Computed values

Within RPBE//rev-vdW-DF2, the decomposition of surface-bound WO2F2 to surface-bound WO2F and fluorine adatom on W(110) is found to have an activation energy from the adsorbed reactant of 0.73 eV and a transition-state level on the energy profile, with the gas-phase reactant as zero of -1.51 eV.